Task: estimate the PBEsol ΔSCF on r²SCAN+rVV10 geometries result for a C atom (in a molecule with no bond to the surface; bonded to 3 H and C; one of 4 alike) of intact adsorbed SiH3(NiPr2) on silanol-terminated SiO2 (α-cristobalite, (101) face) with 4.9 single ≡Si–OH sites per nm² (coverage = 0.61/nm2) (remark: its lab check passed, but had no case like this).
Answer: C 1s binding energy (referenced to the vacuum level of the adsorbate-free surface, calibrated to one measured line) 290.27 eV

Task: estimate the PBEsol ΔSCF on r²SCAN+rVV10 geometries result for a C atom (in C8H25N4Zr; bonded to 3 H and N; one of 8 alike) of reacted Zr(NMe2)4 (turned into C8H25N4Zr (with H from the slab, on Hf and O)) on amorphous HfO2 with 6.7 OH per nm² (coverage 0.84 per nm²) (remark: its lab check passed, but had no case like this; one small patch, and a learned potential made the glass; other products may be lower).
Answer: C 1s binding energy (referenced to the vacuum level of the adsorbate-free surface, calibrated to one measured line) 290.34 eV

Task: estimate the PBEsol ΔSCF on r²SCAN+rVV10 geometries result for a C atom (bonded to H and C, and to 3 Ru of the surface; one of 2 alike) of intact adsorbed C2H2 on bare Ru(0001) (coverage 0.99 per nm²).
Answer: Fermi-referenced C 1s XPS binding energy calibrated to a single measured peak 284.07 eV

Q: What does RPBE ΔSCF on r²SCAN+rVV10 geometries give for a C atom (in CH3; bonded to 3 H, and to 3 Mo of the surface) of the adsorbed product of the step GaMe3 → GaMe2* + Me* on bare Mo(110) slab (coverage = 0.89/nm2) (remark: its lab check passed, but had no case like this; the product may have lower forms)?
A: The Fermi-referenced C 1s XPS binding energy calibrated to a single measured peak is 284.26 eV.